Calculated properties

r²SCAN run on cubic ZrCu2Ga (Fm-3m, #225), Si-for-Ga substitution, 1-in-8 replacement finished: substitutional energy = 0.55 eV
GGA-PBEsol run on monoclinic SrGe2O5 (C2/c, #15), In-for-Ge substitution (6-fold site), 1-in-8 replacement finished: substitutional energy = 2.19 eV